Simulation summary

According to r2SCAN, an O atom (bonded to 2 In and 2 Zn; 3.82 Å from the defect) at interstitial H (charge -1; as H on metal; nearest metals Zn at 1.5 Å, Ga at 2.5 Å, Ga at 2.7 Å, In at 2.9 Å and Ga at 3.0 Å) in amorphous InGaZnO4 (cooled at 3 K/ps) (remark: such values missed their lab check; a learned potential made the glass; usually not the lowest form at this charge; includes a lasting rearrangement of the glass) has a ¹⁷O quadrupole coupling constant (C_Q) of -1.69 MHz and a quadrupolar asymmetry parameter ηQ of 0.27.